First-principles data

Within HSE06 (partly with r²SCAN force constants) + T-matrix and Boltzmann transport, Cd on Si's site in 3C-SiC (F-43m) (charge -2, no free-carrier scattering, 1e20 defects/cm³) (remark: the same calculation in r2SCAN missed its lab check on dopants that give free carriers; the defect's scattering is probably a little low; may not be converged in the phonon mesh; from a small supercell, whose images affect the defect strongly) is found to have a lattice thermal conductivity at 200 K of 270 W/(m K), a lattice thermal conductivity at 400 K of 171 W/(m K) and a lattice thermal conductivity at 600 K of 126 W/(m K).
Within r²SCAN + T-matrix and Boltzmann transport, a F interstitial (F_i) in C (carbon) (Fd-3m) (charge state q = 0, spin S = 1/2, defect density 1×10²⁰ cm⁻³) (remark: this method missed its lab check; leaves out scattering by the defect's spin or reorientation; rough, as an atom is too loosely held to be harmonic) is found to have a lattice thermal conductivity at 200 K of 1130 W/(m K), a lattice thermal conductivity at 400 K of 685 W/(m K) and a lattice thermal conductivity at 600 K of 535 W/(m K).
Within PBEsol (partly with r²SCAN force constants) + T-matrix and Boltzmann transport, Ti on Al's site in wurtzite AlN (P63mc) (charge +1, no free-carrier scattering, 1e20 defects/cm³, averaged over directions) (remark: the same calculation in r2SCAN missed its lab check on dopants that give free carriers; the defect's scattering is probably a little low) is found to have a lattice thermal conductivity at 200 K of 342 W/(m K), a lattice thermal conductivity at 400 K of 153 W/(m K) and a lattice thermal conductivity at 600 K of 99.4 W/(m K).
P on the Hf site (P_Hf) in monoclinic hafnium oxide (P2_1/c) (charge state -1, off-center P, free-carrier scattering neglected, defect concentration 1×10²⁰ cm⁻³, directionally averaged) was studied in r²SCAN + T-matrix and Boltzmann transport (remark: this method missed its lab check on dopants that give free carriers; the defect's scattering is probably a little low; the host's anharmonic force constants fit less well than usual), where its lattice thermal conductivity at 200 K equals 16.2 W/(m K), its lattice thermal conductivity at 400 K equals 8.37 W/(m K) and its lattice thermal conductivity at 600 K equals 5.84 W/(m K).
Within PBEsol (partly with r²SCAN force constants) + T-matrix and Boltzmann transport, Cr on the Mg site (Cr_Mg) in MgO (magnesium oxide) (Fm-3m) (charge state +1, 3 unpaired electrons, free-carrier scattering neglected, defect concentration 1 × 10²⁰ cm⁻³) (remark: the same calculation in r2SCAN missed its lab check on dopants that give free carriers; the defect's scattering is probably a little low; leaves out scattering by the defect's spin or reorientation) is found to have a lattice thermal conductivity at 200 K of 75.1 W/(m K), a lattice thermal conductivity at 400 K of 35.8 W/(m K) and a lattice thermal conductivity at 600 K of 22.7 W/(m K).
A H interstitial (H_i) in silicon-I (N_defect = 1e20 cm^-3, charge state +1, free-carrier scattering omitted) was studied in PBEsol (partly with r²SCAN force constants) + T-matrix and Boltzmann transport (remark: the same calculation in r2SCAN missed its lab check on dopants that give free carriers; rough, as an atom is too loosely held to be harmonic; rough, as it relaxed to another structure than r2SCAN's; that move may be an artifact of one k-point; rough, as its distortion may be an artifact of one k-point), where its lattice thermal conductivity at 200 K equals 148 W/(m K), its lattice thermal conductivity at 400 K equals 67.7 W/(m K) and its lattice thermal conductivity at 600 K equals 44.3 W/(m K).
Within PBEsol (partly with r²SCAN force constants) + T-matrix and Boltzmann transport, Sb on the Al site (Sb_Al) in alpha-alumina (neutral defects, 1 × 10²⁰ cm⁻³, directionally averaged) (remark: the same calculation in r2SCAN missed its lab check; may not be converged in the phonon mesh) is found to have a lattice thermal conductivity at 200 K of 39.0 W/(m K), a lattice thermal conductivity at 400 K of 19.0 W/(m K) and a lattice thermal conductivity at 600 K of 13.2 W/(m K).
Within r²SCAN + T-matrix and Boltzmann transport, a substitutional B impurity at the Zn site in rhombohedral ZnInGaO$_4$ (indium gallium zinc oxide) (R3m) (ordered host, defect charge +1, defect density 1E20/cm³, carrier scattering of phonons omitted, direction-averaged) (remark: this method missed its lab check on dopants that give free carriers; the defect's scattering is probably a little low; the real, disordered material conducts heat much less well) is found to have a lattice thermal conductivity at 200 K of 31.6 W/(m K), a lattice thermal conductivity at 400 K of 14.5 W/(m K) and a lattice thermal conductivity at 600 K of 9.61 W/(m K).
Within HSE06 (partly with r²SCAN force constants) + T-matrix and Boltzmann transport, B on Ga's site in zinc-blende GaSb (F-43m) (neutral, 1e20 defects/cm³) (remark: the same calculation in r2SCAN missed its lab check) is found to have a lattice thermal conductivity at 200 K of 41.0 W/(m K), a lattice thermal conductivity at 400 K of 22.2 W/(m K) and a lattice thermal conductivity at 600 K of 14.8 W/(m K).
Nb on the Ge site (Nb_Ge) in zinc-blende GeSi (F-43m) (modeled as ordered, net defect charge -1 e, 2S = 2, defects at 1 × 10²⁶ m⁻³, scattering by free carriers omitted) was studied in PBEsol (partly with r²SCAN force constants) + T-matrix and Boltzmann transport (remark: the same calculation in r2SCAN missed its lab check on dopants that give free carriers; leaves out scattering by the defect's spin or reorientation; from a small supercell, whose images affect the defect strongly; the real, disordered material conducts heat much less well), where its lattice thermal conductivity at 200 K equals 58.5 W/(m K), its lattice thermal conductivity at 400 K equals 33.8 W/(m K) and its lattice thermal conductivity at 600 K equals 24.9 W/(m K).
Within r²SCAN + T-matrix and Boltzmann transport, a Ni interstitial (Ni_i) in zinc-blende boron phosphide (neutral point defects, number density 1·10²⁰ cm⁻³) (remark: this method missed its lab check) is found to have a lattice thermal conductivity at 200 K of 311 W/(m K), a lattice thermal conductivity at 400 K of 171 W/(m K) and a lattice thermal conductivity at 600 K of 120 W/(m K).
Sb on Al's site in zinc-blende AlP (F-43m) (charge +2, no free-carrier scattering, 1e20 defects/cm³) was studied in PBEsol (partly with r²SCAN force constants) + T-matrix and Boltzmann transport (remark: the same calculation in r2SCAN missed its lab check on dopants that give free carriers; the defect's scattering is probably a little low), where its lattice thermal conductivity at 200 K equals 50.6 W/(m K), its lattice thermal conductivity at 400 K equals 28.6 W/(m K) and its lattice thermal conductivity at 600 K equals 20.3 W/(m K).
Ga on the In site (Ga_In) in bixbyite indium oxide (In site with S6 symmetry, neutral charge state, defect concentration 1 × 10²⁰ cm⁻³) was studied in PBEsol (partly with r²SCAN force constants) + T-matrix and Boltzmann transport (remark: the same calculation in r2SCAN missed its lab check), where its lattice thermal conductivity at 200 K equals 21.1 W/(m K), its lattice thermal conductivity at 400 K equals 9.02 W/(m K) and its lattice thermal conductivity at 600 K equals 6.00 W/(m K).
Sc on the Ga site (Sc_Ga) in α-gallium nitride (neutral defects, 1 × 10²⁰ cm⁻³, directionally averaged) was studied in PBEsol (partly with r²SCAN force constants) + T-matrix and Boltzmann transport (remark: the same calculation in r2SCAN missed its lab check; from a small supercell, whose images affect the defect strongly), where its lattice thermal conductivity at 200 K equals 248 W/(m K), its lattice thermal conductivity at 400 K equals 124 W/(m K) and its lattice thermal conductivity at 600 K equals 82.5 W/(m K).
F on the As site (F_As) in zinc-blende aluminum arsenide (F-43m) (charge state 0, off-center F resembling a vacancy-interstitial pair, defect density 1e20 cm⁻³) was studied in HSE06 (partly with r²SCAN force constants) + T-matrix and Boltzmann transport (remark: the same calculation in r2SCAN missed its lab check), where its lattice thermal conductivity at 200 K equals 40.5 W/(m K), its lattice thermal conductivity at 400 K equals 25.0 W/(m K) and its lattice thermal conductivity at 600 K equals 18.8 W/(m K).
Ta on the Ga site (Ta_Ga) in α-gallium oxide (charge state +2, free-carrier scattering neglected, defect concentration 1 × 10²⁰ cm⁻³, directionally averaged) was studied in r²SCAN + T-matrix and Boltzmann transport (remark: this method missed its lab check on dopants that give free carriers; the defect's scattering is probably a little low), where its lattice thermal conductivity at 200 K equals 20.1 W/(m K), its lattice thermal conductivity at 400 K equals 9.98 W/(m K) and its lattice thermal conductivity at 600 K equals 6.81 W/(m K).